Computed values

When wurtzite AlN (+1.6% uniaxial deformation along [0001]) is calculated with DFT-PBE, the average transverse strain is -0.298 %.

When TaWN2 (P3m1) (-2% uniaxial deformation along [0001]) is calculated with DFT-r2SCAN, the average transverse strain is 1.036 %.

We ran DFT-PBEsol on Ga7P3Sb4 (R3m) (+1% uniaxial strain along [0001]) and found that its average transverse strain is -0.198 %.

We ran DFT-PBEsol on ordered Mg0.5Zn0.5O (P3m1) (+2% uniaxial deformation along [0001]) and found that its average transverse strain is -0.647 %.

When ScAl3C3 (P63/mmc) (+1% uniaxial deformation along [0001]) is calculated with DFT-PBEsol, the average transverse strain is -0.143 %.

When ReRh (P4/mmm) (+2% uniaxial strain along [110]) is calculated with DFT-PBE, the average transverse strain is -0.633 %.

We ran DFT-r2SCAN on beta-SrSi2 (I41/amd) (-2.4% uniaxial strain along [001]) and found that its average transverse strain is 0.653 %.

We ran DFT-PBEsol on ordered TaAs0.5P0.5 (P-6m2) (+2% uniaxial deformation along [11-20]) and found that its average transverse strain is -0.533 %.

When siderite (FeCO3) (R-3c) (-3% uniaxial deformation along [1-100]) is calculated with DFT-r2SCAN, the average transverse strain is 1.148 %.

When TlGaSeTe (P-6m2) (-1.5% uniaxial deformation along [1-100]) is calculated with PBE+D3(BJ), the average transverse strain is 0.592 %.

When KYAg10 (P6/mmm) (-1.6% uniaxial strain along [1-100]) is calculated with DFT-PBEsol, the average transverse strain is 0.563 %.

We ran DFT-PBEsol on Al3P2As (P3m1) (-0.75% uniaxial deformation along [0001]) and found that its average transverse strain is 0.165 %.

When NaBiTi2O6 (R3) (+0.8% uniaxial deformation along [0001]) is calculated with DFT-r2SCAN, the average transverse strain is -0.112 %.

We ran DFT-PBEsol on Zr2AgCuSi4 (P-4m2) (+1% uniaxial deformation along [110]) and found that its average transverse strain is -0.245 %.

We ran PBE+D3(BJ) on trigonal Te (+0.75% uniaxial deformation along [11-20]) and found that its average transverse strain is -0.209 %.

We ran DFT-PBEsol on InCu7O4 (P2/m) (+2% uniaxial deformation along [001]) and found that its average transverse strain is -1.121 %.

When AlGaO3 (R3c) (+0.5% uniaxial deformation along [0001]) is calculated with DFT-PBEsol (remark: doubtful), the average transverse strain is -0.104 %.

We ran DFT-PBEsol on AuAg3In4 (P3m1) (+0.8% uniaxial deformation along [0001]) and found that its average transverse strain is -0.387 %.

When Si6GeC5 (P31m) (-3% uniaxial deformation along [11-20]) is calculated with DFT-r2SCAN, the average transverse strain is 0.448 %.

We ran DFT-PBE on 6H-ZnS (-3% uniaxial deformation along [0001]) and found that its average transverse strain is 0.729 %.

We ran DFT-PBE on LaMn2Si2 (I4/mmm) (+4.5% uniaxial deformation along [110]) and found that its average transverse strain is -1.099 %.

We ran DFT-PBE on GeSi13 (R3m) (-3% uniaxial strain along [1-100]) and found that its average transverse strain is 0.633 %.

We ran DFT-PBE on ordered In0.25Ga0.25Al0.5N (P3m1) (+2% uniaxial deformation along [0001]) and found that its average transverse strain is -0.398 %.

We ran DFT-PBE on Sc2AlN3 (P-3m1) (-1.2% uniaxial deformation along [0001]) and found that its average transverse strain is 0.203 %.

We ran DFT-PBEsol on chalcopyrite BeSiN2 (-0.8% uniaxial deformation along [001]) and found that its average transverse strain is 0.252 %.

We ran DFT-r2SCAN on WSiGe (P3212) (+0.75% uniaxial deformation along [0001]) and found that its average transverse strain is -0.232 %.

When Mg3CdZn2O6 (P3m1) (+0.5% uniaxial deformation along [11-20]) is calculated with DFT-PBE, the average transverse strain is -0.174 %.

We ran DFT-PBEsol on Cd5STe4 (R3m) (+1.6% uniaxial strain along [11-20]) and found that its average transverse strain is -0.551 %.

When TiNbCo6 (P4/mmm) (+1% uniaxial deformation along [001]) is calculated with DFT-PBEsol, the average transverse strain is -0.343 %.

We ran DFT-PBE on Pd6GeSi2 (P-6) (-1.5% uniaxial strain along [0001]) and found that its average transverse strain is 0.608 %.

When V3Fe3Sn2 (P-6m2) (+3% uniaxial strain along [0001]) is calculated with DFT-PBE, the average transverse strain is -0.797 %.

We ran DFT-PBEsol on tetragonal CrB (I41/amd) (-1.5% uniaxial deformation along [100]) (remark: doubtful) and found that its average transverse strain is 0.362 %.